Calculated properties

trigonal ZnIn6GeN8 [P3m1]
functional: GFN1-xTB (tight binding)
volume: 16.4 Å3/atom